DFT results

compound	symmetry	system	method	remark	result
hydroxylated wurtzite ZnO(0001), with 5.6 bridging OH per nm²	-	ordered monolayer of the silanetriol C6H8O3Si (O-H* + R-Si(OH)3 → O-Si(OH)2R* + H2O, R = phenyl), 3.7 molecules per nm², 2 per cell	r2SCAN+rVV10 on rev-vdW-DF2 geometries	not checked against measurements; the polar slab has an unscreened field; the silanes aren't cross-linked; protons moved, so the layer isn't quite the equation's product; includes a rearrangement of the surface	reaction energy per molecule (from the uncoated surface and the gas, negative if favourable) -1.95 eV
N vacancy with added 2 H near the interface of pseudomorphic Al0.25Ga0.75N on GaN(0001)	-	1.6 Å deep in GaN, interface 1, Ga-face (0001) GaN/Al₀.₂₅Ga₀.₇₅N	HSE06	one site in one model; a metastable level; the passivant doesn't stay bonded at the defect; its depth differs with its charge; this method missed its lab check	transition level above valence band of GaN (+3/+2) 2.26 eV
[Mn(SO₄)(OH)(H₂O)₄]- in aqueous media	-	octahedral, sextet, ligand bound by 1 sulfuryl O; ligand, in any protonation state: sulfate	B3LYP-D4/C-PCM with 12 explicit outer waters	-	mean bond length from Mn to the ligand's sulfuryl O 2.213 Å; mean bond length from Mn to hydroxide 2.087 Å; mean bond length from Mn to water 2.278 Å; number of hydrogen bonds donated to the outer waters 7; number of hydrogen bonds accepted from the outer waters 9
am-InGaZnO₄	-	O atom (neighbours Ga at 2.01 Å (which has 5 O), Ga at 2.02 Å (6 O), In at 2.15 Å (6 O), Zn at 2.18 Å (4 O); 2.83 Å from the defect) at an O vacancy holding one H (charge 0; as H on metal; the missing O was bonded to 1 In, 1 Ga and 1 Zn; nearest metals Ga at 1.9 Å, Zn at 1.9 Å, In at 2.5 Å, Ga at 2.6 Å and In at 2.9 Å)	HSE06 on r2SCAN geometries	not checked against measurements; a learned potential made the glass; it may ionize in a larger cell; this form is never the stable one in HSE06	isotropic ¹⁷O hyperfine coupling -61.2 MHz; principal ¹⁷O hyperfine value (smallest in size) -51.1 MHz; principal ¹⁷O hyperfine value (middle in size) -51.3 MHz; principal ¹⁷O hyperfine value (largest in size) -81.3 MHz
Ru	P63/mmc	Cl-F pair (Cl off-centre on a vacant Ru site and F off-centre on a vacant Ru site), 96-site supercell, 2.94 Å apart, on lattice sites 3.79 Å apart, sharing no host neighbours, Cl beside 3 Ru, F beside 3 Ru	RPBE on rescaled r2SCAN geometries	the same calculation in r2SCAN missed its lab check on indium's pairs in Cu and Ag; may include binding to the vacancies beside the guests	binding energy (positive if they attract) 0.226 eV
HfZrO₄	Pc	lanthanum–carbon defect pair (La_Zr–C_O), polar orthorhombic phase, Hf and Zr in alternate (001) planes, charge 0, spin 1/2, on the O site with 1 Hf and 2 Zr at a mean 2.11 Å, about C1 symmetry, nucleus: La with 7 O at 2.33 to 2.97 Å and 1 C at 2.53 Å, part of the defect, 2.53 Å from the atom with the most spin	HSE06	-	net spin on the atom (in its Voronoi cell) 0.022 electrons; net p spin on the atom (in its PAW sphere) 0.001 electrons; net d spin on the atom (in its PAW sphere) 0.008 electrons; net f spin on the atom (in its PAW sphere) 0.004 electrons
GaAs(110) surface without adsorbates	-	reaction CBr4(g) → CBr3* + Br* (dissociative adsorption; CBr3 goes to the As atom and Br to the Ga atom) at two top atoms that face each other across a trough (bare Ga and bare As), surface cell area 1.35 nm²	HSE06-D3(BJ)//r2SCAN+rVV10	not checked against measurements	adsorption energy before reaction (negative if bound) -0.86 eV; reaction energy (from the separated reactants to the product) -2.04 eV
a-Ga-Zn-O (cation ratio Ga:Zn = 5:1)	-	Ga atom (neighbours O at 1.89, 1.90, 1.97 and 2.01 Å; H at 1.62 Å; nearest metal Ga at 2.97 Å; 1.62 Å from the defect) at an O vacancy holding two H (charge 0; as two H on metals; the missing O was bonded to 3 Ga; nearest metals Ga at 1.7 Å, Ga at 1.9 Å, Ga at 2.0 Å, Ga at 3.2 Å and Zn at 3.2 Å)	HSE06 on r2SCAN geometries	such values missed their lab check; a learned potential made the glass; includes a lasting rearrangement of the glass	quadrupole coupling C_Q of ⁷¹Ga -19.3 MHz; field-gradient asymmetry η 0.78
vapor-phase conversion of RhCl(PF₃) into RhH(GeH₃)Cl(PF₃) via GeH₄ oxidative addition	-	-	PBE0-D3(BJ)//ωB97X-D3(BJ)	the same calculation in ωB97M-V missed its lab check on transition metals' reaction enthalpies	reaction enthalpy at 298 K -175.4 kJ/mol
reaction H₂* → 2 H* on Si-terminated Mo₃Si(110) precovered with 8.9 Si per nm²	-	1.35 nm² surface supercell	harmonic transition-state theory on optB88-vdW//rev-vdW-DF2	the same calculation in rev-vdW-DF2 missed its lab check on clean surfaces' barriers; DFT didn't follow the whole path	log10 of the forward rate constant in s⁻¹ (200 °C) 6.8; log10 of the forward rate constant in s⁻¹ (300 °C) 7.6; log10 of the forward rate constant in s⁻¹ (400 °C) 8.1; log10 of the backward rate constant in s⁻¹ (300 °C, per site at unit coverages) 4.4; log10 of the reaction probability per collision from the gas (300 °C) -3.9
an N vacancy with added H near the interface of Si3N4 on the polar faces of GaN	-	1.5 Å into the amorphous Si3N4 from interface 1, the Ga face, (0001), of GaN against Si3N4	HISS	one site in one model; the passivant doesn't stay bonded at the defect; the defect moves or rebonds away from this site; the same calculation in HSE06 missed its lab check	transition level above valence band of GaN (+2/0) 2.07 eV
the gas-phase protolysis WOF4 + HN(CH3)2 → WO(N(CH3)2)F3 + HF	-	-	PBE0-D3(BJ)//ωB97X-D3(BJ)	the same calculation in ωB97M-V missed its lab check on activation energies	activation enthalpy at 298 K (from separated reactants, singlet path) 20.4 kJ/mol